| Formula | Space group | Functional | Formation energy [eV atom⁻¹] |
|---|---|---|---|
| monoclinic Eu1 P1 Se3 | P21/c | r²SCAN+rVV10 | -1.1 |
| low-temperature monoclinic BaBiO3 | P21/c | r²SCAN | -2.0 |